compound; space group; system; theory; electronic density of states near the Fermi level (within about 0.4 eV) [states/eV per atom]; largest local spin magnetic moment μ_spin [μ_B]
tetragonal FeAl2B2; P4/mbm, #127; Cd_{Al}, 1 in every 16 substituted; DFT (PBEsol); 0.383; 0.000